Computed values

Ga5 N2 P3 (space group No. 160) | DFT (LDA) (remark: doubtful: it includes the strain energy of another functional's geometry) | E_f: -0.4 eV per atom